{"compound": "Cs3RbLi2P2", "space_group": "Pm", "method": "DFT (r2SCAN)", "theoretical band gap [eV]": 1.4}
{"compound": "YGa3O6", "space_group": "R3", "method": "hybrid DFT (HSE06)", "theoretical band gap [eV]": 4.7}
{"compound": "Cd1 Na1 Te2 Tl1", "space_group": "C2/m, No. 12", "method": "optB88-vdW", "theoretical band gap [eV]": 1.1}
{"compound": "F6 Hf1 Na2", "space_group": "P-62m, No. 189", "method": "TASK", "theoretical band gap [eV]": 9.3}
{"compound": "As2 Ge1 Mg1", "space_group": "I-42d, No. 122", "method": "hybrid DFT (HSE06)", "theoretical band gap [eV]": 1.5}
{"compound": "Au3 Ta1", "space_group": "P-6m2, No. 187", "method": "BEEF-vdW", "theoretical band gap [eV]": 0.0}
{"compound": "hexagonal Sb2Te", "space_group": "P-3m1", "system": "+0.8% uniaxial strain along [1-100]", "method": "rVV10", "theoretical band gap [eV]": 0.0}
{"compound": "ScSi2TaO8", "space_group": "I-4m2", "method": "hybrid DFT (HSE06)", "theoretical band gap [eV]": 5.4}
{"compound": "Ca4 F4 S1 Se1", "space_group": "C2/m, No. 12", "method": "HISS", "theoretical band gap [eV]": 4.6}
{"compound": "Ba2InO3Br", "space_group": "P4/nmm", "method": "GW (G0W0@HSE06)", "theoretical band gap [eV]": 3.6}
{"compound": "Cl1 Li2 Rb1 Se1", "space_group": "I4mm, No. 107", "system": "in the CsLi2SeCl lattice", "method": "DFT (r2SCAN)", "theoretical band gap [eV]": 3.3}
{"compound": "Pb3 S2 Se1", "space_group": "P-3m1, No. 164", "method": "WC", "remark": "doubtful: the gap is so narrow that the bands may be crossed or inverted", "theoretical band gap [eV]": 0.1}
{"compound": "Ga5P4Sb", "space_group": "R3m", "system": "at 4.5 GPa", "method": "hybrid DFT (HSE06)", "theoretical band gap [eV]": 0.7}
{"compound": "Ba2 Cu2 S1 Se1 Te1", "space_group": "Cm, No. 8", "method": "M06-2X", "theoretical band gap [eV]": 4.1}
{"compound": "Na3InI6", "space_group": "R-3", "method": "RS-DDH", "theoretical band gap [eV]": 3.2}
{"compound": "Cd2SiGePAs3", "space_group": "P1", "method": "DFT (LDA)", "theoretical band gap [eV]": 0.3}